Compound & Space group & Functional & Result \\
\hline
NaMg2(SO3)2(OH)·H2O & P-1 & HSE06 & calculated single-layer band gap 5.46 eV \\
monoclinic Ge1 Sb1 Se1 & C2/m & r²SCAN+rVV10 & calculated single-layer band gap 0.46 eV; calculated minimum vertical band gap of the free-standing layer 1.01 eV; calculated monolayer band gap with spin-orbit coupling 0.45 eV \\
rhombohedral Ca1 Ni2 Y1 & R3m & r²SCAN+rVV10 & calculated single-layer band gap 0.00 eV \\
VTe2 & P63/mmc & HSE06 & calculated single-layer band gap 0.61 eV \\